{"compound": "reduced-density amorphous InGaZnO4 (ρ = 5.24 g cm⁻³)", "system": "O atom (bonded to 2 In, 1 Ga and 1 Zn; 3.01 Å from the defect) at an O vacancy (charge 0; the missing O was bonded to 2 Ga and 1 Zn; nearest metals Zn at 1.4 Å, Ga at 1.7 Å, Ga at 2.8 Å, Ga at 3.6 Å and In at 3.7 Å)", "method": "LAK on r2SCAN geometries", "remark": "such values missed their lab check; a learned potential made the glass", "quadrupole coupling C_Q of ¹⁷O [MHz]": -2.60}